formula	space group	case	method	result
tetragonal ordered W$_{0.5}$Mo$_{0.5}$O$_{3}$	P4/n	+2.4% isotropic strain within the (001) plane	PET-MAD-S 1.6 (machine-learned potential)	energy difference ΔE with respect to the unstrained lattice 6.760 meV atom⁻¹; average in-plane stress (tensile positive) 2.840 GPa
trigonal ordered In$_{0.5}$Al$_{0.5}$BN$_{2}$	P3m1	-	GGA-PBEsol	elastic stiffness constant C$_{33}$ 610.6 GPa; elastic stiffness constant C$_{44}$ 83.62 GPa; ν$_{VRH}$ 0.344; polycrystalline P-wave velocity 8.001 km s⁻¹; transverse elastic wave velocity in the polycrystal 3.900 km s⁻¹; Debye characteristic temperature from elastic data 621.8 K
monoclinic CoCr$_{2}$O$_{5}$	P2$_{1}$	-	PBE+U	largest local spin magnetic moment μ$_{spin}$ 2.950 Bohr magnetons
cubic V$_{6}$GeAl	Pm$\bar{3}$	-	GGA-PBEsol	magnetic moment 0.1 μB per atom